Crystal, Space group, System, Theory, Remark, Result
Nd2MgSnO6, P21/c, -, r2SCAN+rVV10, -, compression modulus 161 GPa
HgCdTe2, P-4m2, -, DFT-PBEsol, -, area-weighted mean surface energy from the Wulff construction 0.22 J m⁻²; Wulff area ratio A_{hkl}/A_total for the dominant form 39 %; equilibrium morphology flatness 1.3; particle elongation (Gibbs–Wulff construction) 1; sphericity of the equilibrium crystal shape 0.91; 5 nm particle formation energy -0.200 eV/atom
WMo3, Fm-3m, -, DFT (LDA), -, cell volume per atom 15.2 Å³/atom
Cs2WSe4(102) slab, Pnma, -, r2SCAN+rVV10, -, surface energy σ 0.23 J m⁻²
Cs2Zn3S4, Ibam, (001) surface, r2SCAN+rVV10, -, surface energy σ 0.41 J m⁻²
Y2Rh9B6, P6/mmm, -, DFT-r2SCAN, -, compression modulus 220 GPa
scheelite-type thorium germanate, -, -, DD-RSH-CAM with spin-orbit coupling, -, calculated electronic band gap 7.42 eV
Cu2ZnIn2S5, Cm, antimony incorporated on the sulfur sublattice (SbS), "the study of a defect (r2SCAN, against HSE06's band edges)", -, "energy of formation of the defect with the Fermi energy at the gap centre, in the growth limit that favours it 1.19 eV"
LaNi8P2, C2/m, -, DFT-r2SCAN, -, ΔHf -0.49 eV/atom
CsEuMo2O8, Pccm, -, DFT-r2SCAN, the magnetic order is undecided, "maximum on-site magnetic moment 5.93 μ_B; magnetization 0.35 T; lowest energy among non-FM spin configurations, referenced to FM 0.0 meV per magnetic atom"
Pt4Cu3Al(114) slab, I4/mmm, -, DFT-r2SCAN, -, surface energy σ 1.69 J m⁻²
Ba7Sr5Mo4N16, P21, -, DFT-HSE06, -, calculated minimum direct band gap 3.09 eV
Zr3CN2, P-3m1, -, DFT-r2SCAN, -, ΔHf -1.66 eV/atom
AgZnGaTe3, P-4, -, r2SCAN+rVV10, -, modulus of rigidity 20 GPa; Young's modulus of elasticity 52 GPa
CrI2Cl, C2/m, -, r2SCAN+rVV10, the magnetic order is undecided, net spin moment 0.75 μB/atom
Heusler Co2TiGe, -, -, DFT-r2SCAN, -, calculated electronic band gap 0.00 eV
CsCl-type YRh, -, single niobium impurity atom, DFT-r2SCAN, -, ΔH_sol(Nb on Rh site) 1.69 eV; solution energy of Nb on the Rh site at saturation 1.69 eV; ΔV per Nb-for-Rh substitution 9.0 Å3; solute–vacancy binding energy of Nb substituting for Rh -0.38 eV
HfRu3B, Pm-3m, -, DFT-r2SCAN, -, cell volume per atom 13.7 Å³/atom
Hg2BeTe3, Imm2, -, r2SCAN+rVV10, -, modulus of rigidity 19 GPa; Young's modulus of elasticity 51 GPa
Y5Ir2O12, C2/m, -, DFT-r2SCAN, -, ΔHf -2.87 eV/atom
AgCuAl2O4(10-10) slab, P-6m2, -, DFT-r2SCAN, -, surface energy σ 1.09 J m⁻²
Ag2CdSnSeS3, Pc, -, DFT-HSE06, -, cell volume per atom 25.7 Å³/atom
gallium arsenate(011) slab, C222_1, -, DFT-r2SCAN, -, valence band maximum below the vacuum level 8.25 eV
HfCrSi(112) slab, Pnma, -, DFT-r2SCAN, -, electron work function 4.29 eV